Simulation summary

Formula, System, Method, Remark, Initial-state oxygen 1s core-electron binding energy minus its mean value in the film without defects [eV], Initial-state oxygen 1s core-electron binding energy minus that of the same atom without the defect [eV]
amorphous In2O3, "O atom (bonded to 4 In; 3.28 Å from the defect) at interstitial H (charge +1; as a hydroxyl; nearest metals In at 2.4 Å, In at 2.4 Å, In at 2.5 Å, In at 2.7 Å and In at 3.5 Å)", DFT-r2SCAN, "not checked against measurements; a learned potential made the glass; the structure isn't a minimum in HSE06; without the cell's charged background, about 0.2 eV higher per unit of positive charge; with the core hole its sign may differ", -0.11, 0.05